Computed values

| formula | symmetry | functional | remark | formation energy per atom [eV atom⁻¹] |
|---|---|---|---|---|
| MgAu2S4 | I41/a | WC | - | -0.42 |
| monoclinic Au₂CdGeSe₂Te₂ | C2 | r2SCAN | doubtful: it includes the strain energy of another functional's geometry | -0.19 |
| In2AlGaO6 | Cm | r2SCAN+D3(BJ) | - | -2.20 |
| Ag2ZnSnS2Te2 | Fmm2 | HSE06 | - | -0.36 |
| orthorhombic Ge₂N₂O | Cmc2₁ | LDA | doubtful: it includes the strain energy of another functional's geometry | -0.79 |
| LaYPt2 | Amm2 | r2SCAN+SOC | - | -1.26 |
| cubic YScAg₂ | Fm-3m | HSE06 | - | -0.30 |
| rhombohedral Zr₂VAl₃ | R-3m | LDA | doubtful: it includes the strain energy of another functional's geometry | -0.39 |